- ZrScN2 (P4/mmm): DFT (PBEsol) resistivity of a square wire of width 8 nm at 300 K 18.3 μΩ-cm
- Th3C2N (P-3m1): DFT (PBEsol) resistivity of a square wire of width 8 nm at 300 K 61.2 μΩ-cm
- RuCaB4 (Cmmm): DFT (PBEsol) resistivity of a square wire of width 8 nm at 300 K 30.3 μΩ-cm
- Zn2Cu3Li (P-3m1): DFT (PBEsol) resistivity of a square wire of width 8 nm at 300 K 13.4 μΩ-cm
- AuPtNb (Imm2): DFT (PBEsol) resistivity of a square wire of width 8 nm at 300 K 21.0 μΩ-cm
- InPd3 (Pmma): DFT (PBEsol) resistivity of a square wire of width 8 nm at 300 K 20.5 μΩ-cm
- tetragonal WSi2: DFT (PBEsol) resistivity of a square wire of width 8 nm at 300 K 20.8 μΩ-cm
- Ga5CoY (P4/mmm): DFT (PBEsol) resistivity of a square wire of width 8 nm at 300 K 23.7 μΩ-cm
- GaBa2Si3 (P3m1): DFT (PBEsol) resistivity of a square wire of width 8 nm at 300 K 61.2 μΩ-cm
- BaGe2 (P-3m1): DFT (PBEsol) resistivity of a square wire of width 8 nm at 300 K 94.4 μΩ-cm
- PtLi2F (R-3m): DFT (PBEsol) resistivity of a square wire of width 8 nm at 300 K 10.7 μΩ-cm
- Al2GaZr (I4/mmm): DFT (PBEsol) resistivity of a square wire of width 8 nm at 300 K 26.6 μΩ-cm